Simulation summary

At the DFT (r2SCAN) level, BiNiY (space group F-43m) (on the lattice of YPtBi) shows a net magnetic moment μ of 0.00 μ_B/atom.